Simulation summary

1. SiGe (F-43m) with O on 3.12% of the Si sites (7.3×10²⁰ cm⁻³), ordered alloy, periodic array of neutral dopants, at the undoped r2SCAN lattice, site symmetry 3m, no spin-orbit coupling: DFT-r2SCAN (remark: not checked against measurements; another form is close in energy, and other methods may prefer it; one dopant per cell can't show mixed charge states) number of free carriers per dopant atom in the host bands 0.00
2. monoclinic β polymorph of Ga2O3 (C2/m) with O-site Se doping (site fraction 5.56%, dopant density 3.2×10²¹/cm³), neutral dopants repeated periodically, site with 3 Ga neighbors of which 1 tetrahedral, r2SCAN lattice constants of the undoped host, SOC neglected: TASK on r2SCAN geometries (remark: not checked against measurements) number of free carriers per dopant atom in the host bands 0.00
3. rutile GeO2 (P42/mnm) with Ta on 4.17% of the Ge sites (1.5×10²¹ cm⁻³), periodic array of neutral dopants, at the undoped r2SCAN lattice, no spin-orbit coupling: HSE06 on r2SCAN geometries (remark: not checked against measurements; one dopant per cell can't show mixed charge states) number of free carriers per dopant atom in the host bands 0.00
4. 3C-SiC:Mn (F-43m, [Mn] = 1.5×10²¹ cm⁻³, 3.12% of Si sites), periodic neutral impurities, r2SCAN lattice of the undoped host, spin-orbit coupling neglected: LAK on r2SCAN geometries (remark: not checked against measurements; one dopant per cell can't show mixed charge states) number of free carriers per dopant atom in the host bands 0.00
5. substitutional Si_(1−x)Ti_x (Fd-3m, x = 3.12%, [Ti] = 1.5×10²¹ cm⁻³), periodic neutral impurities, r2SCAN lattice of the undoped host, spin-orbit coupling neglected: HSE06 on r2SCAN geometries (remark: not checked against measurements) number of free carriers per dopant atom in the host bands 0.00, theoretical band gap of the pristine host 1.142 eV
6. W-substituted 2H-MoTe2 (P63/mmc, 4.17% of Mo replaced, N_W = 5.4×10²⁰ cm⁻³), non-SOC calculation, bulk layered phase, ordered array of charge-neutral dopants, undoped lattice constants from r2SCAN+rVV10: r2SCAN on r2SCAN+rVV10 geometries (remark: not checked against measurements) number of free carriers per dopant atom in the host bands 0.00
7. monoclinic β polymorph of Ga2O3 (C2/m) with Ga-site Te doping (site fraction 4.17%, dopant density 1.6×10²¹/cm³), charge-neutral periodic doping, site bonded to 6 oxygen atoms, cell fixed to the undoped r2SCAN lattice, dopant site symmetry m, no spin-orbit interaction: DFT-r2SCAN (remark: not checked against measurements; another form is close in energy, and other methods may prefer it; one dopant per cell can't show mixed charge states) number of free carriers per dopant atom in the host bands 0.00
8. AlSb (F-43m) with Sn on 1.56% of the Al sites (2.7×10²⁰ cm⁻³), periodic array of neutral dopants, at the undoped r2SCAN+rVV10 lattice, no spin-orbit coupling: TASK on r2SCAN geometries (remark: not checked against measurements; one dopant per cell can't show mixed charge states) number of free carriers per dopant atom in the host bands 0.00